Calculated properties

Compound & Symmetry & Theory & Result & measured \\
\hline
Sc2Mo4Cu3C3 & C2/c & r²SCAN & density of states at the Fermi energy 0.50 per eV per atom & - \\
Ca$_3$Pd$_2$Pt & P4/mmm, tetragonal & r²SCAN & reflectivity for light of wavelength 450 nm 50 %; reflectivity for light of wavelength 550 nm 68 %; reflectivity for light of wavelength 633 nm 75 %; reflectivity for light of wavelength 650 nm 75 % & - \\
Sr2SbCl & I41/amd & r2SCAN+rVV10 & hull distance 71 meV per atom; crystal binding energy relative to isolated atoms 3.87 eV/atom; density 4.06 g/cm3; E$_{form}$ (SOC) -1.873 eV/atom & - \\
CsUWO$_6$ & Imma, orthorhombic & HSE06 & calculated E$_g$ 2.49 eV & - \\
YMn6GaGe5 & P-6m2, hexagonal & r²SCAN & gallium electric field gradient (V$_{zz}$) -14.5 ×10²¹ V/m²; EFG asymmetry parameter η at the Ga site 0.06; magnitude of the Ga quadrupole coupling constant 59.8 MHz; highest nuclear quadrupole resonance frequency of gallium 29.9 MHz & - \\
RbHgSbCl$_6$ & P312, trigonal & r2SCAN+rVV10 & effective mass of conduction electrons within the a–b plane 1.1 m_0; electron effective mass along c 1.1 m_0 & - \\
ordered RhIn$_{0.2}$Ga$_{0.8}$ & P4/mmm, tetragonal & r²SCAN & bulk resistivity times mean free path along the axis where the product is largest 17.7 ×10⁻¹⁶ Ω m² & - \\
TlAgMoO$_4$ & P2$_1$/m, monoclinic & r²SCAN & enthalpy of formation -1.45 eV/atom & - \\
La$_2$CoNi$_3$As$_4$ & P$\bar{4}$m2, tetragonal & r²SCAN & magnetisation μ$_{0M}$ 0.11 T; DOS spin polarization at E$_F$ 28 % & - \\
ZrNiPtZn & I-4m2 & r²SCAN & bandgap calculated with spin–orbit coupling (SOC) 0.00 eV & - \\
VOBrCl & C2, monoclinic & r2SCAN+U+rVV10 shifted to the HSE06 gap & refractive index at 589 nm for light polarized almost perpendicular to the bc plane 2.23; refractive index at 3° from [001] at a wavelength of 589 nm 2.40; RI at 589 nm (along b) 2.45 & - \\
LiBaPO$_4$ & P31c, trigonal & r²SCAN & bulk modulus 74 GPa & - \\
Y$_2$CoSi & Amm2, orthorhombic & r²SCAN & yttrium 4d density of states at the Fermi energy per eV per yttrium atom 0.50; cobalt 3d density of states at the Fermi energy per eV per cobalt atom 0.81; silicon 3p density of states at the Fermi energy per eV per silicon atom 0.52 & - \\
HgFe(SCN)$_4$ & I$\bar{4}$, tetragonal & r²SCAN & C–N nearest-neighbor distance 1.17 angstrom; C–S nearest-neighbor distance 1.63 angstrom; Fe–N nearest-neighbor distance 1.96 angstrom; Hg–S nearest-neighbor distance 2.60 angstrom & - \\
C$_9$H$_{10}$BrNO$_4$S & P$\bar{1}$, triclinic & r2SCAN + spin-orbit coupling & VB spin splitting 0.00 meV; VB spin-splitting coefficient α 0.00 eV Å; energy separation of the spin-split conduction bands 0.00 meV; coefficient α of the linear-in-k spin splitting in the conduction band 0.00 eV Å & - \\
La$_3$Ga$_8$ & Immm, orthorhombic & r²SCAN & real relative permittivity (n² − k²) at 633 nm 0.64; imaginary part of the relative permittivity at 633 nm 25 & - \\
La$_6$SbAs$_3$P$_2$ & C2/m, monoclinic & r2SCAN+rVV10 & reflection dip wavelength λ$_{dip}$ 520 nm; dip reflectivity R$_{dip}$ 31 % & - \\
C$_{22}$H$_{16}$O$_2$ & Pc, monoclinic & r2SCAN+rVV10 & hole effective mass along the c axis 1.3 m_0; hole effective mass along the b axis 1.7 m_0 & - \\
La$_6$CoRhIr$_2$ & R3, rhombohedral & r²SCAN & enthalpy of formation -0.51 eV/atom & - \\
Y$_2$Zn$_{15}$Al$_2$ & R$\bar{3}$m, rhombohedral & r²SCAN & avg. Im ε$_{inter}$ for λ from 800 to 2500 nm 42 & - \\
CuCd(SeO$_3$)$_2$ & P2$_1$/c, monoclinic & r²SCAN & stiffness coefficient c$_{44}$ 16.4 GPa; stiffness coefficient c$_{55}$ 22.8 GPa; stiffness coefficient c$_{66}$ 14.2 GPa; stiffness coefficient c$_{15}$ 1.3 GPa; stiffness coefficient c$_{25}$ 6.5 GPa; stiffness coefficient c$_{35}$ -1.1 GPa & - \\
Hf3Fe2In & P4/mmm & r²SCAN & mean atoms-in-molecules (AIM) basin volume for Hf 15.6 Å³; mean atoms-in-molecules (AIM) basin volume for Fe 17.9 Å³; mean atoms-in-molecules (AIM) basin volume for In 24.7 Å³ & - \\
Ru$_2$Re(NH$_3$)$_{10}$Cl$_{10}$ & C2/m, monoclinic & r2SCAN+rVV10 & Ru 4d PDOS per atom integrated over occupied states 6.5; ruthenium 4d band centre (filled states only, valence band top at zero) -1.92 eV; Re 5d PDOS per atom integrated over occupied states 4.9; rhenium 5d band centre (filled states only, valence band top at zero) -3.68 eV; N 2p PDOS per atom integrated over occupied states 4.2; nitrogen 2p band centre (filled states only, valence band top at zero) -6.81 eV & - \\
BeSe & P4$_2$/mnm, tetragonal & r²SCAN & hull distance 62 meV per atom; crystal binding energy relative to isolated atoms 4.04 eV/atom; density 4.06 g/cm3 & BeSe (F-43m): cohesive energy 725 kJ/mol, or 3.76 eV per atom (heats of formation); BeSe (sphalerite, F-43m): density 4.315 g/cm³ \\
Rh$_2$PdInB & P4/mmm, tetragonal & r²SCAN & reflection dip wavelength λ$_{dip}$ 560 nm; dip reflectivity R$_{dip}$ 53 % & - \\
Cs$_3$Cr$_2$Br$_9$ & P6$_3$/mmc, hexagonal & r2SCAN+U+rVV10 shifted to the HSE06 gap & direct optical absorption onset E$_{onset}$ at 1 μm⁻¹ 3.15 eV; calculated absorption edge offset above E$_g$ 0.19 eV; direct optical absorption onset E$_{onset}$ at 10 μm⁻¹ 3.32 eV; direct absorption coefficient at 589 nm 0.00 per μm; theoretical maximum power conversion efficiency of a 0.5 μm thick solar cell from direct absorption 3.0 % & - \\
Nb$_6$MoRu$_5$ & Immm, orthorhombic & r²SCAN & mean atoms-in-molecules (AIM) basin volume for Nb 13.5 Å³; mean atoms-in-molecules (AIM) basin volume for Mo 17.1 Å³; mean atoms-in-molecules (AIM) basin volume for Ru 18.5 Å³ & - \\
Ca$_2$EuIrO$_6$ & R$\bar{3}$, rhombohedral & r²SCAN & calcium 3d density of states at the Fermi energy per eV per calcium atom 0.028; europium 5d density of states at the Fermi energy per eV per europium atom 0.077; europium 4f density of states at the Fermi energy per eV per europium atom 1.63; iridium 5d density of states at the Fermi energy per eV per iridium atom 0.94; oxygen 2p density of states at the Fermi energy per eV per oxygen atom 0.11 & - \\
C$_{10}$H$_{10}$Cl$_2$N$_2$OS & P$\bar{1}$, triclinic & HSE06 & calculated direct band gap 3.62 eV; bandgap calculated with spin–orbit coupling (SOC) 3.62 eV & - \\
BaNiGa$_2$ & Cmcm, orthorhombic & r²SCAN & Ni–Ga nearest-neighbor distance 2.45 angstrom; Ba–Ni nearest-neighbor distance 3.21 angstrom & - \\
Sc3Au2In2 & Cmmm & r²SCAN & Sc 3d PDOS per atom integrated over occupied states 1.8; occupied Sc 3d band center relative to the Fermi level -1.81 eV; Au 5d PDOS per atom integrated over occupied states 9.6; occupied Au 5d band center relative to the Fermi level -5.21 eV; In 5s PDOS per atom integrated over occupied states 1.2; occupied In 5s band center relative to the Fermi level -5.84 eV & - \\
C$_{11}$H$_{20}$AuClN$_4$O & P$\bar{1}$, triclinic & r²SCAN & E$_g$ (r2SCAN, no SOC) 3.23 eV & - \\